Computed values

HgCdO2 [C2/m, monoclinic]
functional: r2SCAN+rVV10
formation energy from the elements: -0.9 eV atom⁻¹

RbRa4B3N6(100) [Im-3m, cubic]
functional: r2SCAN
surface energy γ: 0.6 J m⁻²

InGa(BO3)2 [R-3]
functional: r2SCAN
compression modulus: 194 GPa

SrSn6 [R-3m, rhombohedral]
functional: r2SCAN+rVV10
compression modulus: 42 GPa

Li2VO2 [P-3m1, trigonal]
functional: r2SCAN+U
net magnetic moment μ: 0.0 μ_B/atom

Fe6SiB(120) [P21/m, monoclinic]
functional: r2SCAN
workfunction: 4.5 eV

YFeN2 [Pnma, orthorhombic]
functional: r2SCAN
density: 5.89 g cm⁻³
E_coh per atom: 5.64 eV atom⁻¹

Zn3Mn5O8 [I-43m, cubic]
functional: r2SCAN+U
mean atomic volume: 13 Å^3/atom

N3S4Cl [Cmcm]
functional: HSE06
calculated bandgap energy: 2.4 eV

Y3CuO5 [P-1, triclinic]
functional: r2SCAN
net magnetic moment μ: 0.0 μ_B/atom

Y2CrO6 [Pc]
functional: r2SCAN
net magnetic moment μ: 0.0 μ_B/atom

Sc2Mn7 [P1]
functional: r2SCAN
net magnetic moment μ: 0.0 μ_B/atom

LiYTeSe [R3m, rhombohedral]
functional: r2SCAN+rVV10
density: 4.91 g cm⁻³
energy relative to the most stable decomposition products: 16 meV per atom
E_coh per atom: 4.52 eV atom⁻¹

Mo3CoP4 [Pmn21, orthorhombic]
functional: r2SCAN+rVV10
net magnetic moment μ: 0.0 μ_B/atom

Cu4MgCo5O10 [Pm, monoclinic]
functional: r2SCAN+U
maximum local magnetic moment: 2.32 Bohr magnetons
volume magnetization μ_0M: 0.00 T
ferromagnetic stabilization energy relative to the lowest competing magnetic order: -123 meV per magnetic atom

Sr3SnO4 [R3m, rhombohedral]
functional: r2SCAN
calculated bandgap energy: 2.3 eV

ErHfZnSi2 [P4/nmm, tetragonal]
functional: r2SCAN
density: 8.20 g cm⁻³
energy relative to the most stable decomposition products: 246 meV per atom
electronic DOS g(E_F): 0.56 per eV per atom

SrRhAl [Pnma, orthorhombic]
functional: r2SCAN
density: 5.42 g cm⁻³
energy relative to the most stable decomposition products: 214 meV per atom
E_coh per atom: 4.17 eV atom⁻¹
electronic DOS g(E_F): 0.47 per eV per atom

CuBO2 [I-4, tetragonal]
functional: r2SCAN
formation energy from the elements: -1.5 eV atom⁻¹

YMo5 [C2/m, monoclinic]
functional: r2SCAN
remark: the magnetic order is undecided
net magnetic moment μ: 0.0 μ_B/atom

CaYCo2C2 [P-4m2, tetragonal]
functional: r2SCAN
formation energy from the elements: -0.1 eV atom⁻¹

ZnSi3P2 [C2]
functional: LAK
density: 2.95 g cm⁻³
energy relative to the most stable decomposition products: 17 meV per atom

LiRh2Al [Fm-3m, cubic], compare: mixture
functional: BEEF-vdW against the same mixture relaxed again
BEEF-vdW decomposition energy ΔE_d (compound minus competing-phase mixture): 12 meV per atom

Fe2Ru3Al [Cmmm, orthorhombic]
functional: r2SCAN
maximum local magnetic moment: 3.10 Bohr magnetons
volume magnetization μ_0M: 0.00 T
abs(P(E_F)): 0.00 %
ferromagnetic stabilization energy relative to the lowest competing magnetic order: -43 meV per magnetic atom